According to PBEsol, a free-standing (110) slab, 1.2 nm thick, of cobalt aluminide (Pm$\bar{3}$m) (6 atomic layers, with 8.9 F atoms/nm² adsorbed in an ordered layer on the top face) (remark: this method missed its lab check on elements' work functions) has a work function Φ averaged over both faces of 5.02 eV.
According to rev-vdW-DF2, the CO overlayer on C54 TiSi$_{2}$(131) (mixed Si/Ti termination, a < b < c) (1.11 nm² cell) (remark: lies above a mixture of thinner and denser layers in rev-vdW-DF2) has a work function of the adsorbate-covered surface at 11.8 per nm² of 6.16 eV and a Δq$_{Bader}$ per adsorbate (mean, negative for electron gain) at 11.8 nm⁻² of -0.39 e.